Computed values

## wurtzite GaN [P63mc], interstitial Ni, charge +1, spin 1/2, about Cs symmetry, nucleus: Ga with 4 N at 1.93 to 1.95 Å, 3.84 Å from the atom with the most spin
r²SCAN on HSE06 geometries results
remark: the isotropic part lacks core polarization; in a test radical the isotropic part was over 25% off the all-electron value
isotropic ⁶⁹Ga hyperfine coupling a: -17.2 MHz
axial ⁶⁹Ga hyperfine coupling b (A∥ = a + 2b): -0.68 MHz